Hf2N (P42/mnm), at 8 GPa / r2SCAN / a-axis length: 5.249 angstrom / length of lattice vector c: 3.205 angstrom / volumetric mass density: 13.95 g/cc / avg. NN distance r_NN: 2.191 angstrom / min. Hf–1NN distance: 2.191 angstrom / maximum first-shell bond length around hafnium: 2.209 angstrom
As2TaNbO8 (Pm, No. 6) / PBEsol / volumetric mass density: 6.021 g/cc / avg. NN distance r_NN: 1.903 angstrom / a-axis length: 4.571 angstrom / cell length b: 3.106 angstrom / length of lattice vector c: 10.71 angstrom / conventional unit cell angle β: 90.45 degrees